r²SCAN+rVV10 run on metal-ferroelectric-metal stack of (001)-oriented P4mm PbTiO₃ and Pt(001) electrodes at zero bias, 17 cation planes thick, ending in PbO, at -2% biaxial strain, fcc Pt strained to fit the film, abrupt single-domain model, at the interface that the polarization points away from (remark: not checked against measurements) finished: N_contacts/A for O(film)–Pt(electrode) = 6.9 per nm², d_min(O_film–Pt_electrode) = 1.97 Å, mean contact distance d(O_film–Pt_electrode) = 1.97 Å, N_contacts/A for Pb(film)–Pt(electrode) = 6.9 per nm², d_min(Pb_film–Pt_electrode) = 2.81 Å, mean contact distance d(Pb_film–Pt_electrode) = 2.81 Å